Simulation summary

formula & system & functional & remark & result \\
\hline
α-cristobalite SiO₂(101) (Si-H coverage 4.9 nm⁻²) & reaction Si-H* + Ru(tmm)(CO)3 → Si-Ru(CO)3(tmm·H)* (Ru(tmm)(CO)3 = tricarbonyl(trimethylenemethane)ruthenium), A = 1.63 nm² per cell & r2SCAN+rVV10 & - & H–C bond length of the newly formed bond in the product 1.08 Å; Ru–Si bond length of the newly formed bond in the product 2.54 Å \\
amorphous Ta₂O₅ with 4.7 OH per 100 Å² of surface & reaction O-H* + Mo(cht)(CO)3 → O-Mo(CO)3(cht·H)* (Mo(cht)(CO)3 = tricarbonyl(cycloheptatriene)molybdenum), A = 1.27 nm² per cell & r2SCAN+rVV10 & one patch of a glass that a learned potential made; the slab has a lower form & H–C bond length of the newly formed bond in the product 1.09 Å; Mo–O bond length of the newly formed bond in the product 2.08 Å \\
amorphous TiO₂ with 4.1 OH per 100 Å² of surface & reaction O-H* + Ru(PhEt)(Et-chd) → O-Ru(Et-chd)(PhEt·H)* (Ru(PhEt)(Et-chd) = (1-ethyl-1,4-cyclohexadiene)(ethylbenzene)ruthenium), A = 1.46 nm² per cell & r2SCAN+rVV10 & one patch of a glass that a learned potential made & H–C bond length of the newly formed bond in the product 1.09 Å; Ru–O bond length of the newly formed bond in the product 2.09 Å \\
AlN(0001) with three NH₂ and one NH₃ per four surface Al atoms & reaction N-H* + Ru(chd)(CO)3 → N-Ru(CO)3(chd·H)* (with further changes of bonds; Ru(chd)(CO)3 = tricarbonyl(1,3-cyclohexadiene)ruthenium), A = 1.00 nm² per cell & r2SCAN+rVV10 & includes a surface proton's move; other bonds change too; the polar slab has an unscreened field & H–C bond length of the newly formed bond in the product 1.09 Å; Ru–N bond length of the newly formed bond in the product 2.31 Å \\